HSE06 run on Ag2SnS2Te (Cmc21), +0.5% uniaxial strain along [100] finished: longest distance from S to its first shell of neighbours = 2.582 Å, mean transverse strain = -0.153 %
HSE06+D3 run on PS3F (Pc), +1.2% biaxial strain in the (100) plane finished: longest distance from S to its first shell of neighbours = 2.114 Å
HSE06+D3 run on C₄S₆ (P2₁/c, monoclinic), biaxial ε_∥ = -3%, (010) plane finished: longest distance from S to its first shell of neighbours = 1.722 Å, strain normal to the (010) plane = 3.812 %
PBEsol run on cesium neptunium copper sulfide (CsNpCuS₃) (Cmcm, orthorhombic), under uniaxial strain of +2% in the [010] direction finished: longest distance from S to its first shell of neighbours = 2.642 Å, mean transverse strain = -0.297 %
r2SCAN+D3(BJ) run on Pt₃TiS₃Te₄Se (Cm, monoclinic), biaxial ε_∥ = +0.8%, (100) plane finished: longest distance from S to its first shell of neighbours = 2.453 Å, strain normal to the (100) plane = -1.142 %
r²SCAN run on SnGe6Se3S2Te2 (Imm2) finished: longest distance from S to its first shell of neighbours = 3.291 Å
HSE06+D3 run on C₈H₆N₂O₂S₄ (P1̄, triclinic), P = 1.5 GPa finished: longest distance from S to its first shell of neighbours = 1.738 Å, change in volume = -9.568 %
r²SCAN run on Sn₈S₄SeTe₃ (C2/m, monoclinic), under uniaxial strain of -2% in the [001] direction finished: longest distance from S to its first shell of neighbours = 3.103 Å, mean transverse strain = 0.704 %
HSE06+D3 run on Ga₄Te₂SeS (Pm, monoclinic), under uniaxial strain of +1% in the [010] direction finished: longest distance from S to its first shell of neighbours = 2.410 Å, mean transverse strain = -0.348 %
r²SCAN run on Pt₂TaS₄Te₂ (C2/m, monoclinic), biaxial ε_∥ = +4.5%, (001) plane finished: longest distance from S to its first shell of neighbours = 2.486 Å, strain normal to the (001) plane = -4.293 %
r2SCAN+D3(BJ) run on S (P21/c), -1.2% biaxial strain in the (100) plane finished: longest distance from S to its first shell of neighbours = 2.198 Å, strain normal to the (100) plane = 1.362 %
HSE06+D3 run on HfS₃ (hafnium trisulfide) (Cmcm, orthorhombic), biaxial ε_∥ = +1%, (010) plane finished: longest distance from S to its first shell of neighbours = 2.714 Å, strain normal to the (010) plane = -0.455 %
r²SCAN run on GaInSSe (Pmn2₁, orthorhombic), biaxial ε_∥ = -2%, (001) plane finished: longest distance from S to its first shell of neighbours = 2.563 Å, strain normal to the (001) plane = 0.658 %
r²SCAN run on AgCuS (silver copper sulfide) (Cmcm, orthorhombic), biaxial ε_∥ = -2%, (001) plane finished: longest distance from S to its first shell of neighbours = 2.447 Å, strain normal to the (001) plane = 1.980 %
PBEsol run on U2CoS5 (C2/c), +3% biaxial strain in the (001) plane finished: longest distance from S to its first shell of neighbours = 2.757 Å, strain normal to the (001) plane = -2.196 %
r2SCAN+D3(BJ) run on C₄N₅S₃ (P1̄, triclinic), under uniaxial strain of -1% in the [010] direction finished: longest distance from S to its first shell of neighbours = 1.725 Å
HSE06 run on LiSeAsS (Cm, monoclinic), biaxial ε_∥ = -0.5%, (100) plane finished: longest distance from S to its first shell of neighbours = 2.176 Å
HSE06+D3 run on TeSO₄ (C2/c, monoclinic), P = 8 GPa finished: longest distance from S to its first shell of neighbours = 1.443 Å, change in volume = -30.19 %
PBEsol run on FeRh2S4 (P-1), -1% uniaxial strain along [001] finished: longest distance from S to its first shell of neighbours = 2.484 Å, mean transverse strain = 0.205 %
HSE06+D3 run on C₆Cl₂N₄S₂ (P2₁/c, monoclinic), P = 2 GPa finished: longest distance from S to its first shell of neighbours = 1.580 Å, change in volume = -12.35 %
HSE06+D3 run on AsS (C2/c), at 1.5 GPa finished: longest distance from S to its first shell of neighbours = 2.228 Å, change in volume = -12.62 %
r2SCAN+D3(BJ) run on Re₂Mo₂SSe₇ (Cm, monoclinic), under uniaxial strain of -0.8% in the [001] direction finished: longest distance from S to its first shell of neighbours = 2.396 Å, mean transverse strain = 0.211 %
r2SCAN+D3(BJ) run on Hf₃SSe₃Te₂ (Cm, monoclinic), biaxial ε_∥ = -0.8%, (100) plane finished: longest distance from S to its first shell of neighbours = 2.527 Å, strain normal to the (100) plane = 0.752 %
r²SCAN run on Zn₂Ag₃CuSi₂S₈ (P1, triclinic), under uniaxial strain of +1% in the [010] direction finished: longest distance from S to its first shell of neighbours = 2.580 Å, mean transverse strain = -0.345 %